Calculated properties

crystal & functional & remark & lg(k_rev/s⁻¹) at 300 °C, site-normalised, unit coverages \\
\hline
Al(CH3)3F + RuF4 → Al(CH3)2F + Ru(CH3)F4 reaction with all species adsorbed on Al/Ru-terminated RuAl(110) & harmonic transition-state theory on rev-vdW-DF2 & this method missed its lab check on barriers; the path may not begin at the reactant's pose; further bonds break past the saddle & -0.8 \\